[r2SCAN shifted to the HSE06 gap] Rb2(AsF6)Br in C2/m: onset of direct absorption at 1 per μm = 4.49 eV, calculated onset above band gap = 0.13 eV, onset of direct absorption at 10 per μm = 7.01 eV, direct absorption at 589 nm = 0.00 per μm, efficiency of an ideal solar cell 0.5 μm thick by direct absorption = 0.0 %
[r2SCAN shifted to the HSE06 gap] Ca(HF2)F in Cmce: onset of direct absorption at 1 per μm = 9.95 eV, calculated onset above band gap = 0.06 eV, onset of direct absorption at 10 per μm = 10.79 eV, direct absorption at 589 nm = 0.00 per μm, efficiency of an ideal solar cell 0.5 μm thick by direct absorption = 0.0 %
[r2SCAN shifted to the HSE06 gap] La2MoO6 in I4_1/acd: onset of direct absorption at 1 per μm = 4.21 eV, calculated onset above band gap = 0.20 eV, onset of direct absorption at 10 per μm = 4.93 eV, direct absorption at 589 nm = 0.00 per μm, efficiency of an ideal solar cell 0.5 μm thick by direct absorption = 0.0 %
[r2SCAN shifted to the HSE06 gap] GdSc3(BO3)4 in P-1: onset of direct absorption at 1 per μm = 6.32 eV, calculated onset above band gap = 0.18 eV, onset of direct absorption at 10 per μm = 6.76 eV, direct absorption at 589 nm = 0.00 per μm, efficiency of an ideal solar cell 0.5 μm thick by direct absorption = 0.0 %
[r2SCAN+rVV10 shifted to the HSE06 gap] aluminium selenide in I4_1md: onset of direct absorption at 1 per μm = 3.97 eV, calculated onset above band gap = 0.53 eV, onset of direct absorption at 10 per μm = 4.40 eV, direct absorption at 589 nm = 0.00 per μm, efficiency of an ideal solar cell 0.5 μm thick by direct absorption = 0.7 %
[r2SCAN shifted to the HSE06 gap] AgTa(PO4)2 in C2/m: onset of direct absorption at 1 per μm = 4.09 eV, calculated onset above band gap = 0.24 eV, onset of direct absorption at 10 per μm = 5.39 eV, direct absorption at 589 nm = 0.00 per μm, efficiency of an ideal solar cell 0.5 μm thick by direct absorption = 0.0 %
[r2SCAN shifted to the HSE06 gap] K3NaZr2O6 in C2/m: onset of direct absorption at 1 per μm = 6.09 eV, calculated onset above band gap = 0.20 eV, onset of direct absorption at 10 per μm = 6.32 eV, direct absorption at 589 nm = 0.00 per μm, efficiency of an ideal solar cell 0.5 μm thick by direct absorption = 0.0 %
[r2SCAN+rVV10 shifted to the HSE06 gap] Na3Tl2I5 in R-3m: onset of direct absorption at 1 per μm = 3.82 eV, calculated onset above band gap = 0.36 eV, onset of direct absorption at 10 per μm = 4.32 eV, direct absorption at 589 nm = 0.00 per μm, efficiency of an ideal solar cell 0.5 μm thick by direct absorption = 0.4 %
[r2SCAN+rVV10 shifted to the HSE06 gap] C8H10Mn3N8O10 in P2_1/c: onset of direct absorption at 1 per μm = 3.00 eV, calculated onset above band gap = 0.05 eV, onset of direct absorption at 10 per μm = 3.90 eV, direct absorption at 589 nm = 0.00 per μm, efficiency of an ideal solar cell 0.5 μm thick by direct absorption = 2.4 %
[r2SCAN shifted to the HSE06 gap] CsPbPO4 in Pnma: onset of direct absorption at 1 per μm = 5.37 eV, calculated onset above band gap = 0.07 eV, onset of direct absorption at 10 per μm = 5.72 eV, direct absorption at 589 nm = 0.00 per μm, efficiency of an ideal solar cell 0.5 μm thick by direct absorption = 0.0 %
[r2SCAN+rVV10 shifted to the HSE06 gap] C13H15ClN2O6 in P2_1: onset of direct absorption at 1 per μm = 2.97 eV, calculated onset above band gap = 0.00 eV, onset of direct absorption at 10 per μm = 3.10 eV, direct absorption at 589 nm = 0.00 per μm, efficiency of an ideal solar cell 0.5 μm thick by direct absorption = 4.5 %
[r2SCAN shifted to the HSE06 gap] NaB12CP in Ima2: onset of direct absorption at 1 per μm = 4.26 eV, calculated onset above band gap = 0.87 eV, onset of direct absorption at 10 per μm = 4.97 eV, direct absorption at 589 nm = 0.00 per μm, efficiency of an ideal solar cell 0.5 μm thick by direct absorption = 0.0 %
[r2SCAN shifted to the HSE06 gap] Rb2PbCuF6 in I4/m: onset of direct absorption at 1 per μm = 3.86 eV, calculated onset above band gap = 0.07 eV, onset of direct absorption at 10 per μm = 4.63 eV, direct absorption at 589 nm = 0.00 per μm, efficiency of an ideal solar cell 0.5 μm thick by direct absorption = 0.2 %
[r2SCAN shifted to the HSE06 gap] LiH2C5O4 in P-1: onset of direct absorption at 1 per μm = 4.31 eV, calculated onset above band gap = 0.07 eV, onset of direct absorption at 10 per μm = 4.32 eV, direct absorption at 589 nm = 0.00 per μm, efficiency of an ideal solar cell 0.5 μm thick by direct absorption = 0.0 %
[r2SCAN shifted to the HSE06 gap] BiGaO3 in Pnma: onset of direct absorption at 1 per μm = 4.32 eV, calculated onset above band gap = 0.32 eV, onset of direct absorption at 10 per μm = 4.38 eV, direct absorption at 589 nm = 0.00 per μm, efficiency of an ideal solar cell 0.5 μm thick by direct absorption = 0.0 %
[r2SCAN+U shifted to the HSE06 gap] Ca2CoWO6 in P2_1/c: onset of direct absorption at 1 per μm = 3.81 eV, calculated onset above band gap = 0.22 eV, onset of direct absorption at 10 per μm = 4.14 eV, direct absorption at 589 nm = 0.00 per μm, efficiency of an ideal solar cell 0.5 μm thick by direct absorption = 0.3 %
[r2SCAN+rVV10 shifted to the HSE06 gap] GaH2Br5 in P1: onset of direct absorption at 1 per μm = 4.70 eV, calculated onset above band gap = 0.04 eV, onset of direct absorption at 10 per μm = 5.02 eV, direct absorption at 589 nm = 0.00 per μm, efficiency of an ideal solar cell 0.5 μm thick by direct absorption = 0.0 %
[r2SCAN+U shifted to the HSE06 gap] SrFe(SeO4)2 in P-1: onset of direct absorption at 1 per μm = 3.78 eV, calculated onset above band gap = 1.06 eV, onset of direct absorption at 10 per μm = 5.65 eV, direct absorption at 589 nm = 0.00 per μm, efficiency of an ideal solar cell 0.5 μm thick by direct absorption = 0.8 %
[r2SCAN shifted to the HSE06 gap] Na4Sc3AsS8 in R-3m: onset of direct absorption at 1 per μm = 3.08 eV, calculated onset above band gap = 0.43 eV, onset of direct absorption at 10 per μm = 3.15 eV, direct absorption at 589 nm = 0.00 per μm, efficiency of an ideal solar cell 0.5 μm thick by direct absorption = 3.3 %
[r2SCAN shifted to the HSE06 gap] Sr4N2BrCl in R-3m: onset of direct absorption at 1 per μm = 2.95 eV, calculated onset above band gap = 0.02 eV, onset of direct absorption at 10 per μm = 3.67 eV, direct absorption at 589 nm = 0.00 per μm, efficiency of an ideal solar cell 0.5 μm thick by direct absorption = 5.1 %
[r2SCAN+rVV10 shifted to the HSE06 gap] KB5O7(OH)2·H2O in P2_1/c: onset of direct absorption at 1 per μm = 8.53 eV, calculated onset above band gap = 0.36 eV, onset of direct absorption at 10 per μm = 8.97 eV, direct absorption at 589 nm = 0.00 per μm, efficiency of an ideal solar cell 0.5 μm thick by direct absorption = 0.0 %
[r2SCAN+rVV10 shifted to the HSE06 gap] KMgPuBr6 in P-31c: onset of direct absorption at 1 per μm = 5.32 eV, calculated onset above band gap = 1.92 eV, onset of direct absorption at 10 per μm = 5.92 eV, direct absorption at 589 nm = 0.00 per μm, efficiency of an ideal solar cell 0.5 μm thick by direct absorption = 0.2 %
[r2SCAN+rVV10 shifted to the HSE06 gap] NdBr2F in R3m (remark: 4f levels left out): onset of direct absorption at 1 per μm = 5.12 eV, calculated onset above band gap = 0.36 eV, onset of direct absorption at 10 per μm = 6.11 eV, direct absorption at 589 nm = 0.00 per μm, efficiency of an ideal solar cell 0.5 μm thick by direct absorption = 0.0 %
[r2SCAN+U shifted to the HSE06 gap] NaMn2VF8 in Cmmm: onset of direct absorption at 1 per μm = 3.79 eV, calculated onset above band gap = 0.39 eV, onset of direct absorption at 10 per μm = 3.84 eV, direct absorption at 589 nm = 0.00 per μm, efficiency of an ideal solar cell 0.5 μm thick by direct absorption = 0.3 %
[r2SCAN+U shifted to the HSE06 gap] FeBPO4(OH)2 in P3_221: onset of direct absorption at 1 per μm = 4.23 eV, calculated onset above band gap = 0.25 eV, onset of direct absorption at 10 per μm = 7.26 eV, direct absorption at 589 nm = 0.00 per μm, efficiency of an ideal solar cell 0.5 μm thick by direct absorption = 0.0 %
[r2SCAN+rVV10 shifted to the HSE06 gap] C11H20AuClN4O in P-1: onset of direct absorption at 1 per μm = 4.10 eV, calculated onset above band gap = 0.16 eV, onset of direct absorption at 10 per μm = 4.20 eV, direct absorption at 589 nm = 0.00 per μm, efficiency of an ideal solar cell 0.5 μm thick by direct absorption = 0.0 %
[r2SCAN+rVV10 shifted to the HSE06 gap] C5H12N2O3 in P2/c: onset of direct absorption at 1 per μm = 7.26 eV, calculated onset above band gap = 0.30 eV, onset of direct absorption at 10 per μm = 7.36 eV, direct absorption at 589 nm = 0.00 per μm, efficiency of an ideal solar cell 0.5 μm thick by direct absorption = 0.0 %
[r2SCAN+rVV10 shifted to the HSE06 gap] C3H3KO3 in P21/c: onset of direct absorption at 1 per μm = 4.62 eV, calculated onset above band gap = 0.44 eV, onset of direct absorption at 10 per μm = 5.72 eV, direct absorption at 589 nm = 0.00 per μm, efficiency of an ideal solar cell 0.5 μm thick by direct absorption = 0.0 %
[r2SCAN+U+rVV10 shifted to the HSE06 gap] MnSb2F8 in C2/m: onset of direct absorption at 1 per μm = 5.37 eV, calculated onset above band gap = 0.20 eV, onset of direct absorption at 10 per μm = 5.56 eV, direct absorption at 589 nm = 0.00 per μm, efficiency of an ideal solar cell 0.5 μm thick by direct absorption = 0.0 %
[r2SCAN+rVV10 shifted to the HSE06 gap] Rb2Zn2Se2S in C2/m: onset of direct absorption at 1 per μm = 2.96 eV, calculated onset above band gap = 0.16 eV, onset of direct absorption at 10 per μm = 3.87 eV, direct absorption at 589 nm = 0.00 per μm, efficiency of an ideal solar cell 0.5 μm thick by direct absorption = 5.3 %
[r2SCAN+rVV10 shifted to the HSE06 gap] CsPbSbBr6 in P312: onset of direct absorption at 1 per μm = 3.56 eV, calculated onset above band gap = 0.05 eV, onset of direct absorption at 10 per μm = 3.67 eV, direct absorption at 589 nm = 0.00 per μm, efficiency of an ideal solar cell 0.5 μm thick by direct absorption = 1.1 %
[r2SCAN shifted to the HSE06 gap + SOC] Tl2Mg(SeO3)2 in R-3m: onset of direct absorption at 1 per μm = 3.71 eV, calculated onset above band gap = 0.12 eV, onset of direct absorption at 10 per μm = 4.28 eV, direct absorption at 589 nm = 0.00 per μm, efficiency of an ideal solar cell 0.5 μm thick by direct absorption = 0.5 %